{"compound": "Cs4FHI2", "space_group": "Cmmm, orthorhombic", "method": "GGA-PBE", "unit-cell edge length a [angstrom]": 12.48, "cell length b [angstrom]": 13.02, "lattice constant c [angstrom]": 4.323, "crystallographic density D_x [g/cm³]": 3.808, "average nearest-neighbor distance [angstrom]": 3.236}
{"compound": "Ge2NiPt3Si2", "space_group": "Pm, monoclinic", "method": "GGA-PBE", "unit-cell edge length a [angstrom]": 5.660, "cell length b [angstrom]": 3.594, "lattice constant c [angstrom]": 6.043, "crystallographic density D_x [g/cm³]": 11.42, "average nearest-neighbor distance [angstrom]": 2.437, "β (conventional cell) [degrees]": 90.38}
{"compound": "HfO6SnZn2", "space_group": "R3, rhombohedral", "system": "(11-20) plane strained biaxially by +1.6%", "method": "GGA-PBEsol", "unit-cell edge length a [angstrom]": 5.318, "lattice constant c [angstrom]": 14.41, "crystallographic density D_x [g/cm³]": 7.511, "average nearest-neighbor distance [angstrom]": 2.002, "d_min(Zn–first shell) [angstrom]": 1.973, "longest center-to-vertex distance in the Zn coordination polyhedron [angstrom]": 2.018}
{"compound": "C2SiTa", "space_group": "Pm, monoclinic", "method": "LDA", "unit-cell edge length a [angstrom]": 5.661, "cell length b [angstrom]": 3.182, "lattice constant c [angstrom]": 13.15, "crystallographic density D_x [g/cm³]": 8.170, "average nearest-neighbor distance [angstrom]": 1.919, "β (conventional cell) [degrees]": 91.26}
{"compound": "BaCoOSe", "space_group": "Cmcm, orthorhombic", "system": "(001) plane strained biaxially by +1.2%", "method": "GGA-PBEsol", "unit-cell edge length a [angstrom]": 4.088, "cell length b [angstrom]": 12.96, "lattice constant c [angstrom]": 6.078, "crystallographic density D_x [g/cm³]": 6.009, "average nearest-neighbor distance [angstrom]": 2.278, "d_min(Se–first shell) [angstrom]": 2.419}
{"compound": "ordered W0.4Mo0.6N", "space_group": "P-6m2, hexagonal", "system": "uniaxial strain ε = +1.6% along [0001]", "method": "GGA-PBE", "unit-cell edge length a [angstrom]": 2.859, "lattice constant c [angstrom]": 14.63, "crystallographic density D_x [g/cm³]": 11.63, "average nearest-neighbor distance [angstrom]": 2.185, "d_min(N–first shell) [angstrom]": 2.164, "longest center-to-vertex distance in the N coordination polyhedron [angstrom]": 2.260}
{"compound": "AgCo", "space_group": "P63/mmc, hexagonal", "system": "↑↓↑↓ spin stacking of (0001) planes", "method": "GGA-PBE", "unit-cell edge length a [angstrom]": 2.722, "lattice constant c [angstrom]": 9.116, "crystallographic density D_x [g/cm³]": 9.471, "average nearest-neighbor distance [angstrom]": 2.722}
{"compound": "Mo2S6W", "space_group": "Cm, monoclinic", "system": "uniaxial strain ε = -1.5% along [010]", "method": "PBE+D3(BJ)", "unit-cell edge length a [angstrom]": 12.19, "cell length b [angstrom]": 3.107, "lattice constant c [angstrom]": 9.450, "crystallographic density D_x [g/cm³]": 6.134, "average nearest-neighbor distance [angstrom]": 2.394, "d_min(Mo–first shell) [angstrom]": 2.391}
{"compound": "LiPt4Au2Cd", "space_group": "Pmmm", "method": "LDA", "unit-cell edge length a [angstrom]": 2.774, "cell length b [angstrom]": 5.510, "lattice constant c [angstrom]": 8.027, "crystallographic density D_x [g/cm³]": 17.51, "average nearest-neighbor distance [angstrom]": 2.723, "d_min(Pt–first shell) [angstrom]": 2.692}
{"compound": "MgMnO8Ru3", "space_group": "P63mc, hexagonal", "method": "PBE+U", "unit-cell edge length a [angstrom]": 5.951, "lattice constant c [angstrom]": 9.984}
{"compound": "Co8Si3Ge", "space_group": "Pm", "system": "-3% uniaxial strain along [010]", "method": "GGA-PBEsol", "unit-cell edge length a [angstrom]": 4.883, "cell length b [angstrom]": 3.581, "lattice constant c [angstrom]": 7.109, "crystallographic density D_x [g/cm³]": 8.393, "average nearest-neighbor distance [angstrom]": 2.274, "d_min(Ge–first shell) [angstrom]": 2.298}
{"compound": "Hf3PtTm6V4", "space_group": "P63/mmc, hexagonal", "method": "GGA-PBE", "unit-cell edge length a [angstrom]": 8.960, "lattice constant c [angstrom]": 9.109}